Calculated properties

Task: estimate the r²SCAN+D3(BJ)-ATM+SOC result for a Zn atom occupying a Hg lattice site (site 2 of 4) in triclinic Cd3 Hg4 S1 Te6 (P1) (1 in 8) (remark: doubtful: it includes the strain energy of another functional's geometry).
Answer: substitution energy -0.65 eV

Task: estimate the r²SCAN+D3(BJ) result for a Sb atom occupying a Se lattice site (site 8 of 10) in monoclinic Mo1 Nb2 Se10 Ta2 (Cm) (1 in 30).
Answer: substitution energy 2.16 eV

Task: estimate the TM result for a Pt atom occupying an Ir lattice site in tetragonal Ir1 Mg4 Zn1 (I4/mcm) (1 in 8) (remark: doubtful: it includes the strain energy of another functional's geometry).
Answer: substitution energy -0.85 eV

Task: estimate the r²SCAN result for a Cd atom occupying a Ga lattice site in orthorhombic Al1 Ga1 Pd1 Ru1 (Pmmm) (1 in 8).
Answer: substitution energy 1.02 eV